DFT results

Ba5PuN4H2 [Amm2] | HSE06 | theoretical energy band gap: 2.1 eV
Na2Fe3(PO4)3 [C2/c] | HSE06 | theoretical energy band gap: 1.1 eV
rutile HfO2 [P42/mnm] | HSE06 | theoretical energy band gap: 5.6 eV; vs expt.: HfO2 (phase not stated): band gap = 5.65 eV (300 K)
Ti2VO2(PO4)2 [P21/c] | HSE06 | theoretical energy band gap: 1.8 eV
Ba3TiMo2O9 [C2] | r2SCAN+U | theoretical energy band gap: 1.1 eV
MnPd5Al2 [I4/mmm] | r²SCAN | theoretical energy band gap: 0.0 eV
K2BaCdBiSb [Pmc2_1] | HSE06 | theoretical energy band gap: 0.4 eV
SrPt2B [P6222] | r²SCAN | theoretical energy band gap: 0.0 eV
Ti2Ni2Al [P4_2/mnm] | r²SCAN | theoretical energy band gap: 0.0 eV
Cs4SeS [P4/mmm] | HSE06 | theoretical energy band gap: 2.8 eV
K2InI3 [Immm] | HSE06 | theoretical energy band gap: 3.2 eV
Ba2ZrGeO6 [Fm-3m] | HSE06 | theoretical energy band gap: 5.6 eV
Li3Np3RuS8 [R-3m] | r²SCAN | theoretical energy band gap: 0.0 eV
Zn2Si2SbAs3 [C2] | HSE06 | theoretical energy band gap: 1.4 eV
C18H16BNO4 [Cc] | HSE06 | theoretical energy band gap: 3.1 eV
BaMg2PdZn [P4/mmm] | r²SCAN | theoretical energy band gap: 0.0 eV